Simulation summary

When the removal of one surface atom as NbO2(g) on clean Nb(110) surface after uptake of 19.6 O atoms/nm² (in-plane supercell area: 0.92 nm2) is calculated with rev-vdW-DF2//r²SCAN+rVV10 (remark: not checked against measurements; a rebuilt layer, which a real surface needn't reach; an upper bound), the lowest-energy removal cost among the sites examined, any ligands taken off the surface is 9.52 eV.
We ran CCSD(T) with measured sublimation enthalpies on the reaction Pt(acac)2(g) + 19/2 O2(g) → Pt(s) + 6 CO2(g) + 4 CO(g) + 7 H2O(g) (acac: acetylacetonate) and found that its heat of reaction at 298 K (ΔH) is -40.37 eV.
When Zr(CH3)2Cp2 adsorbed on Al-terminated D023-ZrAl3(110) is calculated with r²SCAN+rVV10//rev-vdW-DF2 (remark: the same calculation in rev-vdW-DF2 missed its lab check), the adsorption energy E_ads (negative = bound) is -0.85 eV and the ΔEf (vs. Zr(s), CH4(g), H2(g)) is 11.28 eV.
When adsorbed SiH4 + adsorbed Cl → adsorbed SiH3 + adsorbed HCl on Si-terminated Mo5Si3(110) is calculated with harmonic transition-state theory on optB88-vdW//rev-vdW-DF2 (remark: the same calculation in rev-vdW-DF2 missed its lab check on barriers; only an estimate, as no saddle converged), the log10 k_fwd (s⁻¹ per site, unit coverages) at 200 °C is -8.7, the log10 k_fwd (s⁻¹ per site, unit coverages) at 300 °C is -4.9, the log10 k_fwd (s⁻¹ per site, unit coverages) at 400 °C is -2.2 and the base-10 logarithm of the per-site reverse rate constant in s⁻¹ at 300 °C and unit coverages is 3.4.
We ran r2SCAN on the 12 In atoms in amorphous In-Zn-O with In:Zn = 1:5 (defect-free quenched configuration #3) (remark: not checked against measurements; a learned potential made the glass) and found that its standard deviation of per-atom In 1s binding-energy shifts in the initial-state approximation is 0.31 eV, its lowest initial-state In 1s BE shift relative to the site average is -0.54 eV and its maximum ΔEB(In 1s) (initial-state, relative to the atoms' mean) is 0.50 eV.
We ran binary-encounter-Bethe (BEB) theory on G0W0 levels//ωB97X-D3(BJ) on gaseous SiCl2BrI (name: bromodichloroiodosilane) (remark: not checked against measurements) and found that its electron-impact TICS at 12 eV is 0.706 Å², its electron-impact TICS at 15 eV is 3.47 Å², its electron-impact TICS at 20 eV is 8.33 Å², its electron-impact TICS at 30 eV is 14.3 Å², its electron-impact TICS at 50 eV is 18.4 Å² and its electron-impact TICS at 70 eV is 18.7 Å².
When the aqueous oxidation of the Si-H bond of Si(OSiH3)(SiH3)2-H (a cluster model of silicon's native oxide) by H2O2 with HCl (3 further explicit waters, etchant at 1 mol/L, its parts already together, multistep oxidation) is calculated with r²SCAN-D4/SMD//B3LYP-D4 (remark: this method missed its lab check), the overall free-energy barrier ΔG‡ (25 °C, largest climb from the reactants or any earlier minimum) is 96.0 kJ/mol and the log10(k_Eyring/s⁻¹) per bond at 25 °C with 1 mol/L pre-associated etchant is -4.0.
When the gas-phase proton-transfer reaction Hf(OH)Cl3 + H2O → Hf(OH)2Cl2 + HCl is calculated with ωB97M-V//ωB97X-D3(BJ), the Eckart tunnelling factor κ at 100 °C for the highest TS is 1.1, the Eckart tunnelling factor κ at 200 °C for the highest TS is 1, the Eckart tunnelling factor κ at 300 °C for the highest TS is 1 and the Eckart tunnelling factor κ at 400 °C for the highest TS is 1.
When a Si vacancy with added 2 H near the interface of nitrided SiO2 on 4H-SiC(11-20) (2.2 Å on the 4H-SiC side of interface 1) is calculated with HISS (remark: one site in one model; one charge is only metastable; the passivant doesn't stay bonded at the defect; the defect moves or rebonds away from this site; includes a wider rearrangement of the stack; its rebonding leaves an atom further out short of a bond; its depth differs with its charge; the same calculation in HSE06 missed its lab check), the +4/+2 CTL referenced to the 4H-SiC VBM is -0.08 eV and the +3/+2 CTL referenced to the 4H-SiC VBM is -0.92 eV.
We ran r2SCAN on an O atom (bonded to 1 Ga and 2 Zn; 3.36 Å from the defect) at an O vacancy holding one H (charge -1; as H on metal; the missing O was bonded to 2 Ga and 1 Zn; nearest metals Zn at 1.8 Å, Ga at 1.9 Å, Ga at 2.1 Å, Zn at 2.7 Å and Ga at 3.4 Å) in amorphous Ga-Zn oxide (Ga:Zn = 1:2) (remark: not checked against measurements; a learned potential made the glass; metals trap two of the electrons, and in HSE06 such forms are almost never as stable as charge +1; without the cell's charged background, about 0.2 eV higher per unit of positive charge; with the core hole its sign may differ) and found that its initial-state O 1s core-level shift (CLS) from the mean O binding energy in the defect-free film is 0.20 eV and its initial-state oxygen 1s core-electron binding energy minus that of the same atom without the defect is 0.11 eV.
When H3O⁺-promoted acid hydrolysis of the Si–N bond at the Si(NH2)2-NH unit of the silicon nitride model ring Si(NH2)2NH(SiH2NH)3 in water (3 additional explicit water molecules, 1 M etchant, associative mechanism, second alternative to the lowest pathway found) is calculated with r²SCAN-D4/SMD//B3LYP-D4 (remark: this method missed its lab check; ωB97M-V's Si-N barriers are far below those from measured etch rates), the overall free-energy barrier ΔG‡ (25 °C, largest climb from the reactants or any earlier minimum) is 58.9 kJ/mol.
We ran PBEsol ΔSCF on r²SCAN+rVV10 geometries on an O atom (bonded to H and C) of intact adsorbed HCOOH on clean InP(110) surface (surface concentration Γ = 0.68 nm⁻²) (remark: not checked against measurements; less sure, as electrons probably drifted into a level that the hole pulls down) and found that its O 1s CLS vs. gaseous HCOOH (O site bonded to H and C) is -2.01 eV.
We ran r²SCAN+rVV10//rev-vdW-DF2 on CH3OH* on dmbd-precovered Ru(0001) (1.3 dmbd/nm²) (1.59 nm² cell, dmbd: 2,3-dimethylbutadiene) (remark: the same calculation in rev-vdW-DF2 missed its lab check on clean surfaces; the clean surface's cell may differ in width) and found that its shift in adsorption energy vs. the clean surface (positive if weaker) is 0.14 eV.
We ran transition-state theory on HSE06-D3(BJ)//r²SCAN+rVV10 with a ωB97M-V cluster correction on the etch step (*O)3Si(CH3) + H2O(g) → (*O)2Si(CH3)(OH) + *OH (H2O breaking the Si-O back bond) on α-cristobalite SiO2(101) surface with 4.9 single silanols/nm² (lateral cell size: 1.63 nm²) (remark: r2SCAN+rVV10 missed its lab check on barriers) and found that its log₁₀ of the surface reaction rate constant k (s⁻¹) from the adsorbed state at 25 °C is -24.2, its log₁₀ of the surface reaction rate constant k (s⁻¹) from the adsorbed state at 250 °C is -8.5 and its log₁₀ of the surface reaction rate constant k (s⁻¹) from the adsorbed state at 600 °C is -0.2.
We ran r2SCAN on the antimony–hydrogen complex (Sb_Ge–H_i) in Ge (at the experimental lattice parameters, charge state 0) (remark: such values missed their lab check; one k-point can split like atoms by about 0.3 eV) and found that its initial-state shift in Ge 2p core-electron binding energy (ΔCEBE) from its perfect-crystal value, for a single atom 0.7 Å from the defect center is -0.49 eV, its initial-state EB(defective) − EB(pristine) for Ge 2p, averaged over 3 atoms 2.5 Å from the defect center is -0.14 eV, its initial-state EB(defective) − EB(pristine) for Ge 2p, averaged over 3 atoms 4.0 Å from the defect center is -0.11 eV, its initial-state EB(defective) − EB(pristine) for Ge 2p, averaged over 3 atoms 4.2 Å from the defect center is 0.09 eV, its initial-state EB(defective) − EB(pristine) for Ge 2p, averaged over 3 atoms 4.6 Å from the defect center is -0.02 eV and its initial-state shift in Ge 2p core-electron binding energy (ΔCEBE) from its perfect-crystal value, for a single atom 4.8 Å from the defect center is 0.03 eV.
When an O atom (bonded to 1 In, 1 Ga and 2 Zn; 2.93 Å from the defect) at an O vacancy holding two H (charge 0; as two H on metals; the missing O was bonded to 2 Ga and 2 Zn; nearest metals Zn at 1.9 Å, Ga at 2.0 Å, Ga at 2.1 Å, Zn at 2.4 Å and Zn at 3.4 Å) in a-In–Ga–Zn–O with cation ratio In:Ga:Zn = 1:3:2 is calculated with r2SCAN (remark: not checked against measurements; a learned potential made the glass; with the core hole its sign may differ), the initial-state O 1s core-level shift (CLS) from the mean O binding energy in the defect-free film is -0.19 eV and the initial-state oxygen 1s core-electron binding energy minus that of the same atom without the defect is 0.15 eV.